First-principles data

MACE-MPA-0+D3(BJ) (machine-learned potential) gives Mg2AlGa3O8 [Cm, monoclinic] a shear modulus (Hill average) of 96.77 GPa, a Young's modulus (Hill average) of 249.2 GPa, a highest zone-centre vibration of the computed cell of 721.6 cm⁻¹, an energy of mixing from MgAl2O4 and MgGa2O4 in the Cmcm structure of 3.933 meV/atom, a Poisson's ratio (Hill average) of 0.287 and a longitudinal speed of sound in a polycrystal of 7.837 km/s. r2SCAN+rVV10 gives AuAlS2 [P2/c] (+1.5% uniaxial strain along [001]) a computed band gap of 0.9 eV. SG4 gives Hf3ZrCN3 [Pm-3m, cubic] an energy of formation of -1.7 eV/atom. LDA predicts that ScAuIn [F-43m, cubic] (remark: without LO-TO splitting) has a top optical phonon of 201 cm-1. SevenNet-l3i5+D3(BJ) (machine-learned potential) gives Sr3BaS4 [Pm-3m] a volume of 29 Å³/atom. PBEsol predicts that Ca2MgY [P4mm, tetragonal] has a bulk modulus of 25 GPa. LDA predicts that InBiSe [P21/m, monoclinic] has a bulk modulus of 24 GPa. PBEsol gives YScGe [P4/nmm, tetragonal] a volume of 22 Å³/atom.